Simulation summary

compound & symmetry & case & method & average strain perpendicular to the loading direction [%] \\
\hline
ScZrP2 & R-3m & +2.4% uniaxial strain along [0001] & r2SCAN & -0.685 \\
Sb4S3Se2Te & P3m1 & +0.75% uniaxial strain along [1-100] & HSE06+D3 & -0.215 \\
beta-MoGe2 & I4/mmm & -0.8% uniaxial strain along [110] & r2SCAN & 0.117 \\
Al3O2SY9 & No. 164 & +1.5% [0001] uniaxial strain & r2SCAN & -0.416 \\
ordered Cs0.5Na0.5CdSb & No. 164 & +3% [1-100] uniaxial strain & r2SCAN & -1.016 \\
ordered GaAs0.4Sb0.6 & No. 119 & +0.8% [110] uniaxial strain & HSE06 & -0.208 \\
layered perovskite MoO4Sr2 & - & -1% [001] uniaxial strain & r2SCAN & 0.226 \\
romarchite (OSn) & - & +1.2% [110] uniaxial strain & r²SCAN+D3(BJ) & -0.216 \\
ordered LaAs0.5Sb0.375P0.125 & No. 139 & +1.5% [001] uniaxial strain & r2SCAN & -0.192 \\
MgTa2O6 & P42/mnm & -1.5% uniaxial strain along [110] & HSE06 & 0.210 \\
CSi7 & P-4m2 & -3% uniaxial strain along [110] & r2SCAN & 0.823 \\
Ba2CdN2 & No. 139 & +0.5% [110] uniaxial strain & r2SCAN & -0.098 \\
Be2Cd3Se4Te & No. 160 & +1% [0001] uniaxial strain & HSE06 & -0.327 \\
Li2NaRh3S6 & No. 148 & +1.6% [0001] uniaxial strain & HSE06 & -0.264 \\
BaLaN5Ti2 & No. 123 & +1% [001] uniaxial strain & r2SCAN & -0.231 \\
ordered Hg0.6Zn0.4S & No. 119 & -0.5% [001] uniaxial strain & HSE06 & 0.214 \\
Ti2CuAl2 & R3m & -2% uniaxial strain along [0001] & r2SCAN & 0.459 \\
Sr2RuFeO6 & C2/m & -1% uniaxial strain along [100] & HSE06 & 0.269 \\
Cr3V5 & No. 123 & +1% [110] uniaxial strain & r2SCAN & -0.507 \\
UCoP2 & P4/nmm & +2% uniaxial strain along [001] & PBEsol & -0.642 \\
Co3Cu5Pt4 & No. 156 & -1.5% [11-20] uniaxial strain & PBEsol & 0.448 \\
Ag2BaCuIn & No. 107 & +1.5% [001] uniaxial strain & r2SCAN & -0.573 \\
O4Pb3 & No. 135 & -2.4% [110] uniaxial strain & r2SCAN & 0.512 \\
famatinite (Cu3S4Sb) & - & -1.6% [110] uniaxial strain & r2SCAN & 0.511 \\